Simulation summary

We ran r2SCAN on Y₂(SO₄)₃ (space group C222, no. 21) and found that its magnetic moment is 0.00 μB per atom.
When Li2HgO2 (space group I4/mmm) is calculated with r2SCAN+rVV10, the magnetic moment is 0.00 μB per atom.
When La₂PtI₂ (space group P-3m1, no. 164) is calculated with r2SCAN+rVV10, the magnetic moment is 0.00 μB per atom.
When NaCu3Te2 (space group C2/m) is calculated with r2SCAN, the magnetic moment is 0.00 μB per atom.
We ran r2SCAN+D4 on LiBiS2 (space group Fd-3m) and found that its magnetic moment is 0.00 μB per atom.
We ran r2SCAN+rVV10 on Ge2SbTe2I3 (space group R3m) and found that its magnetic moment is 0.00 μB per atom.
When SrSn₂Cl₆ (space group Pnma, no. 62) is calculated with r2SCAN+rVV10, the magnetic moment is 0.00 μB per atom.
When Pt₅GaP (space group P4/mmm, no. 123) is calculated with r2SCAN, the magnetic moment is 0.00 μB per atom.
We ran r2SCAN on Ca₃InAs₃ (space group Pnma, no. 62) and found that its magnetic moment is 0.00 μB per atom.
We ran PBEsol on ZrTiGa (space group P6₃/mmc, no. 194) and found that its magnetic moment is 0.00 μB per atom.
We ran r2SCAN on CsCl-type LaTl (space group Pm-3m, no. 221) and found that its magnetic moment is 0.00 μB per atom.
We ran r2SCAN+D4 on Ho₄O₅Br₂ (space group P-4m2, no. 115) (remark: 4f moments left out) and found that its magnetic moment is 0.00 μB per atom.
When Li₂InBr₃ (space group Cmcm, no. 63) is calculated with r2SCAN+rVV10, the magnetic moment is 0.00 μB per atom.
We ran r2SCAN on NaHoIn₆ (space group Fm-3m, no. 225) (remark: 4f moments left out) and found that its magnetic moment is 0.00 μB per atom.
When Th(CN₂)₂ (space group I4/mmm, no. 139) is calculated with r2SCAN, the magnetic moment is 0.00 μB per atom.
We ran r2SCAN+rVV10 on ScBr3 (space group P63/mcm) and found that its magnetic moment is 0.00 μB per atom.
We ran r2SCAN+rVV10 on K2GeF6 (space group P-3m1) and found that its magnetic moment is 0.00 μB per atom.
When SrGaSn (space group P63mc) is calculated with HSE06, the magnetic moment is 0.00 μB per atom.
When Y₂H₂O (space group P-3m1, no. 164) is calculated with r2SCAN, the magnetic moment is 0.00 μB per atom.
We ran r2SCAN+rVV10 on LiPb₂Br₅ (space group C2/c, no. 15) and found that its magnetic moment is 0.00 μB per atom.
We ran r2SCAN on Cu₂Au (space group Pnma, no. 62) and found that its magnetic moment is 0.00 μB per atom.
When PbS (space group P63/mmc) is calculated with r2SCAN, the magnetic moment is 0.00 μB per atom.
When Li₃SrNiP₂ (space group R3m, no. 160) is calculated with r2SCAN (remark: the magnetic order is undecided), the magnetic moment is 0.04 μB per atom.
When LiHoCu₂Cl₆ (space group Pmn2₁, no. 31) is calculated with r2SCAN (remark: 4f moments left out), the magnetic moment is 0.00 μB per atom.